DFT results

compound  symmetry  system  theory  computed electronic band gap [eV]  experimental value
SnWO5  Pmc21  -  HSE06  3.71  -
W3Se5S  -  sheet  HSE03  1.91  -
GeSi4C5  I-4m2  +1.6% biaxial strain in the (001) plane  LDA  1.24  -
trigonal Mg2CaSb2  P-3m1  -  HSE06@PBE  1.44  -
rhombohedral Ti2CoMgO6  R3  -  PBE  0.52  -
BSb  -  sheet  r²SCAN  0.44  -
MgMn3Te4  P-4m2  -  LDA  1.31  -
AlAs  F-43m  on the lattice of AlP  HSE06@PBE  1.96  unstrained AlAs (F-43m): band gap 2.2 eV (298 K)